Computed values

crystal & system & theory & remark & isotropic ¹¹B hyperfine coupling constant [MHz] & A$_{dip}$(¹¹B) (A∥ = A$_{iso}$ + 2A_dip) [MHz] \\
\hline
h-BN & pair made of oxygen on the nitrogen site and silicon on the boron site, at the measured lattice, charge -1, spin 1/2, about C1 symmetry, nucleus: B with 3 N at 1.43 to 1.47 Å, 2.87 Å from the atom with the most spin & HSE06 & this charge is never the stable one; in a test radical the isotropic part was over 25% off the all-electron value & 7.42 & 0.77 \\